{"compound": "Cu2O(100) with 5.6 bridging OH per nm² (a model of copper's native oxide), carrying the product of O-H* + Mo(NMe2)4 → O-Mo(NMe2)3* + HNMe2", "system": "reaction Mo(NMe2)3* + H2 → MoH(NMe2)2* + HNMe2, 1.43 nm² cell, gas at 10 Pa", "method": "transition-state theory on HSE06-D3(BJ)//r2SCAN+rVV10", "remark": "not checked against measurements; its electronic state is in doubt", "Arrhenius activation energy of the reaction from the adsorbed state (250 °C) [eV]": 1.12, "log10 of the rate constant of the reaction from the adsorbed state in s⁻¹ (250 °C)": -0.7, "log10 of the reverse rate constant in s⁻¹ (250 °C)": 3.5, "log10 of the reaction probability per collision (250 °C)": -14.2}
{"compound": "bare Cu(110) surface", "system": "reaction MoCl5 → MoCl4* + Cl*, 1.08 nm² slab cell, gas phase at 10 Pa", "method": "transition-state theory on optB88-vdW//r2SCAN+rVV10", "remark": "r2SCAN+rVV10 missed its lab check on sticking probabilities; the saddle may be that of another motion", "Arrhenius activation energy of the reaction from the adsorbed state (250 °C) [eV]": 0.23, "log10 of the rate constant of the reaction from the adsorbed state in s⁻¹ (250 °C)": 10.5, "log10 of the reverse rate constant in s⁻¹ (250 °C)": 4.8, "log10 of the reaction probability per collision (250 °C)": 0.0}
{"compound": "adsorbate-free (010) face of NiSi (Miller indices referred to the Pnma cell with b shortest)", "system": "reaction Mo(CO)6 → Mo(CO)5* + CO*, 1.13 nm² slab cell, gas phase at 10 Pa", "method": "transition-state theory on rev-vdW-DF2//r2SCAN+rVV10", "remark": "this method missed its lab check on sticking probabilities; a lower path may exist; the slab has a lower form", "Arrhenius activation energy of the reaction from the adsorbed state (250 °C) [eV]": 1.04, "log10 of the rate constant of the reaction from the adsorbed state in s⁻¹ (250 °C)": 4.9, "log10 of the reverse rate constant in s⁻¹ (250 °C)": -3.1, "log10 of the forward rate per site in s⁻¹, ignoring the reverse reaction (250 °C)": -0.3}
{"compound": "amorphous Al2O3 with 7.2 OH per nm²", "system": "reaction [C8H17O3P]H* + MoO2Cl2 → [C8H17O3P]MoO2Cl* + HCl at a full inhibitor layer of octylphosphonic acid (bound by OctPO3H2 → OctPO3H2*; 4.5 per nm²), 1.11 nm² cell, gas at 10 Pa", "method": "transition-state theory on HSE06-D3(BJ)//r2SCAN+rVV10", "remark": "not checked against measurements; from a constrained structure, not a true saddle; one patch of a glass that a learned potential made; the constraint may raise the top; the products lie above the transition state; the reference layer relaxed to a lower form; the slab has a lower form; with estimated vibrations", "Arrhenius activation energy of the reaction from the adsorbed state (400 °C) [eV]": 1.41, "log10 of the rate constant of the reaction from the adsorbed state in s⁻¹ (400 °C)": 1.8, "log10 of the reaction probability per collision (400 °C)": -12.0}
{"compound": "clean (100)-oriented TiN surface", "system": "reaction Ru(EtCp)2 → C14H17Ru* + H* (by C-H scission, on the surface's metal atoms; Ru(EtCp)2 = bis(ethylcyclopentadienyl)ruthenium) at a full inhibitor layer of diethyl disulfide (bound by Et2S2 → 2 C2H5S*; 2.8 per nm²), 1.78 nm² slab cell, gas phase at 10 Pa", "method": "transition-state theory on rev-vdW-DF2//r2SCAN+rVV10", "remark": "not checked against measurements; from a constrained structure, not a true saddle; its electronic state is in doubt; with estimated vibrations", "Arrhenius activation energy of the reaction from the adsorbed state (250 °C) [eV]": 2.77, "log10 of the rate constant of the reaction from the adsorbed state in s⁻¹ (250 °C)": -13.2, "log10 of the reaction probability per collision (250 °C)": -27.2}
{"compound": "Si3N4 (amorphous, 4.3 F and 4.3 NH per nm² of surface)", "system": "reaction Ru(PhEt)(Et-chd) → Ru(PhEt)* + Et-chd (Ru(PhEt)(Et-chd) = (1-ethyl-1,4-cyclohexadiene)(ethylbenzene)ruthenium), 1.16 nm² slab cell, gas phase at 10 Pa", "method": "transition-state theory on HSE06-D3(BJ)//r2SCAN+rVV10", "remark": "r2SCAN+rVV10 missed its lab check on sticking probabilities; a higher saddle may lie on the way; a lower path may exist; an approximate top, which may be no true saddle; crowded by its periodic images; its edge-sharing tetrahedra may be unusually reactive; one patch of a glass that a learned potential made; the slab has a lower form", "Arrhenius activation energy of the reaction from the adsorbed state (250 °C) [eV]": 2.05, "log10 of the rate constant of the reaction from the adsorbed state in s⁻¹ (250 °C)": -5.9}
{"compound": "amorphous HfO2 with 6.7 OH per nm²", "system": "reaction C8H18O3P* + H2O → OctPO3H2 + OH* at a full inhibitor layer of octylphosphonic acid (bound by OctPO3H2 + OH* → PC8H17O3* + H* + H2O; 5.0 per nm²), 1.19 nm² cell, gas at 10 Pa", "method": "transition-state theory on optB88-vdW//r2SCAN+rVV10", "remark": "r2SCAN+rVV10 missed its lab check on layers' densities and losses; a higher saddle may lie on the way; an unconfirmed saddle; one patch of a glass that a learned potential made; other bonds change too; the top comes before the co-reactant splits; with estimated vibrations", "Arrhenius activation energy of the reaction from the adsorbed state (250 °C) [eV]": 0.62, "log10 of the rate constant of the reaction from the adsorbed state in s⁻¹ (250 °C)": 9.1, "log10 of the reverse rate constant in s⁻¹ (250 °C)": 12.3, "log10 of the reaction probability per collision (250 °C)": -13.5}
{"compound": "dried a-SiO2 with strained, exposed Si sites and 1.4 free OH/nm²", "system": "reaction [C6H5N]H* + Ru(EtCp)2 → [C6H5N]Ru(EtCp)* + EtCpH (Ru(EtCp)2 = bis(ethylcyclopentadienyl)ruthenium) at a full inhibitor layer of aniline (bound by aniline → C6H6N* + H*; 1.4 per nm²), 1.45 nm² slab cell, gas phase at 10 Pa", "method": "transition-state theory on optB88-vdW//r2SCAN+rVV10", "remark": "not checked against measurements; one patch of a glass that a learned potential made; the slab has a lower form; with estimated vibrations", "Arrhenius activation energy of the reaction from the adsorbed state (250 °C) [eV]": 2.83, "log10 of the rate constant of the reaction from the adsorbed state in s⁻¹ (250 °C)": -16.2, "log10 of the reverse rate constant in s⁻¹ (250 °C)": 3.2, "Arrhenius activation energy of desorption of the gaseous product (250 °C) [eV]": 0.96, "log10 of the rate constant of desorption of the gaseous product in s⁻¹ (250 °C)": 11.3, "log10 of the reaction probability per collision (250 °C)": -23.7}
{"compound": "hydroxylated wurtzite ZnO(0001), with 5.6 bridging OH per nm²", "system": "reaction [C6H5N]H* + MoCl5 → [C6H5N]MoCl4* + HCl at a full inhibitor layer of aniline (bound by aniline + OH* → C6H6N* + H2O; 4.9 per nm²), 1.44 nm² cell, gas at 10 Pa", "method": "transition-state theory on r2SCAN+rVV10", "remark": "not checked against measurements; from a constrained structure, not a true saddle; the adsorbed precursor is ionized, so this holds only at about one per cell; the polar slab has an unscreened field; with estimated vibrations", "Arrhenius activation energy of the reaction from the adsorbed state (400 °C) [eV]": 4.13, "log10 of the prefactor of the reaction from the adsorbed state in s⁻¹ (400 °C)": 12.0, "log10 of the rate constant of the reaction from the adsorbed state in s⁻¹ (400 °C)": -18.9}
{"compound": "Si-OH/Ge-H-terminated Si0.5Ge0.5(100), every dimer having OH on its Si and H on its Ge, on alternate sides of the row", "system": "reaction Ge-H* + Ru(EtCp)2 → Ge-Ru(EtCp)* + EtCpH (Ru(EtCp)2 = bis(ethylcyclopentadienyl)ruthenium) at a full inhibitor layer of (dimethylamino)trimethylsilane (bound by SiMe3(NMe2) + H* → SiC3H9* + C2H7N; 3.3 per nm²), 1.22 nm² slab cell, gas phase at 10 Pa", "method": "transition-state theory on rev-vdW-DF2//r2SCAN+rVV10", "remark": "not checked against measurements; a structure isn't fully relaxed; from a constrained structure, not a true saddle; one random arrangement of the alloy; with estimated vibrations", "Arrhenius activation energy of the reaction from the adsorbed state (250 °C) [eV]": 6.56, "log10 of the rate constant of the reaction from the adsorbed state in s⁻¹ (250 °C)": -49.7, "log10 of the reaction probability per collision (250 °C)": -64.3}
{"compound": "bare W(110) surface", "system": "reaction SiH3(NiPr2) → SiH2(NiPr2)* + H* (SiH3(NiPr2) = (diisopropylamino)silane) at a full inhibitor layer of aniline (bound by aniline → C6H6N* + ½ H2; 2.7 per nm²), 1.48 nm² slab cell, gas phase at 10 Pa", "method": "transition-state theory on r2SCAN+rVV10", "remark": "not checked against measurements; a higher saddle may lie on the way; an unconfirmed saddle; with estimated vibrations", "Arrhenius activation energy of the reaction from the adsorbed state (250 °C) [eV]": 0.10, "log10 of the prefactor of the reaction from the adsorbed state in s⁻¹ (250 °C)": 13.1, "log10 of the rate constant of the reaction from the adsorbed state in s⁻¹ (250 °C)": 12.1, "log10 of the reverse rate constant in s⁻¹ (250 °C)": 10.8, "log10 of the reaction probability per collision (250 °C)": 0.0}
{"compound": "GaN(0001) with three OH and one H2O per four surface Ga atoms", "system": "reaction Mo(CO)6 → Mo(CO)5* + CO, 1.05 nm² slab cell, gas phase at 10 Pa", "method": "transition-state theory on r2SCAN+rVV10", "remark": "this method missed its lab check on sticking probabilities; the polar slab has an unscreened field; the slab has a lower form", "Arrhenius activation energy of the reaction from the adsorbed state (250 °C) [eV]": 1.35, "log10 of the prefactor of the reaction from the adsorbed state in s⁻¹ (250 °C)": 12.7, "log10 of the rate constant of the reaction from the adsorbed state in s⁻¹ (250 °C)": -0.3, "log10 of the reverse rate constant in s⁻¹ (250 °C)": 5.8, "log10 of the reaction probability per collision (250 °C)": -13.7}
{"compound": "Si(100)-(2×1):Cl with one Cl per dimer atom", "system": "reaction SnCl4 → SnCl3* + Cl* (opening one of the surface's Si-Si bonds), 1.18 nm² slab cell, gas phase at 10 Pa", "method": "transition-state theory on HSE06-D3(BJ)//r2SCAN+rVV10", "remark": "r2SCAN+rVV10 missed its lab check on sticking probabilities; an approximate top, which may be no true saddle; its electronic state is in doubt; with estimated vibrations", "Arrhenius activation energy of the reaction from the adsorbed state (250 °C) [eV]": 2.13, "log10 of the rate constant of the reaction from the adsorbed state in s⁻¹ (250 °C)": -7.8, "log10 of the reverse rate constant in s⁻¹ (250 °C)": 6.3, "log10 of the forward rate per site in s⁻¹, ignoring the reverse reaction (250 °C)": -16.8}
{"compound": "bare Ru(0001) surface", "system": "reaction [C4H6O2]H* + RuO4 → [C4H6O2]ORuO2(OH)* at a full inhibitor layer of butanoic acid (bound by nPrCOOH → C4H7O2* + ½ H2; 6.3 per nm²), 1.57 nm² slab cell, gas phase at 10 Pa", "method": "transition-state theory on r2SCAN+rVV10", "remark": "not checked against measurements; an unconfirmed saddle; the adsorbed precursor is ionized, so this holds only at about one per cell; with estimated vibrations", "Arrhenius activation energy of the reaction from the adsorbed state (250 °C) [eV]": 1.35, "log10 of the prefactor of the reaction from the adsorbed state in s⁻¹ (250 °C)": 10.9, "log10 of the rate constant of the reaction from the adsorbed state in s⁻¹ (250 °C)": -2.2}
{"compound": "bare Pt(111) surface", "system": "reaction Ru(tmm)(CO)3 → Ru(tmm)(CO)2* + CO* (Ru(tmm)(CO)3 = tricarbonyl(trimethylenemethane)ruthenium) at a full inhibitor layer of 3-hexyne (bound by hexyne → C6H9* + ½ H2; 3.0 per nm²), less one molecule per cell,, 1.67 nm² slab cell, gas phase at 10 Pa", "method": "transition-state theory on rev-vdW-DF2//r2SCAN+rVV10", "remark": "not checked against measurements; from a constrained structure, not a true saddle; the top may be a constrained point on the way into the layer; with estimated vibrations", "Arrhenius activation energy of the reaction from the adsorbed state (250 °C) [eV]": 0.10, "log10 of the rate constant of the reaction from the adsorbed state in s⁻¹ (250 °C)": 12.6, "log10 of the reverse rate constant in s⁻¹ (250 °C)": 3.0, "log10 of the forward rate per site in s⁻¹, ignoring the reverse reaction (250 °C)": -1.3}
{"compound": "bare Co(0001) surface", "system": "reaction Mo(PhEt)2 → C16H19Mo* + H* (by C-H scission; Mo(PhEt)2 = bis(ethylbenzene)molybdenum), 1.47 nm² slab cell, gas phase at 10 Pa", "method": "transition-state theory on r2SCAN+rVV10", "remark": "this method missed its lab check on sticking probabilities; a higher saddle may lie on the way; a lower path may exist; the adsorbed molecule has a nearly broken bond; with estimated vibrations", "Arrhenius activation energy of the reaction from the adsorbed state (250 °C) [eV]": 0.30, "log10 of the prefactor of the reaction from the adsorbed state in s⁻¹ (250 °C)": 12.2, "log10 of the rate constant of the reaction from the adsorbed state in s⁻¹ (250 °C)": 9.3}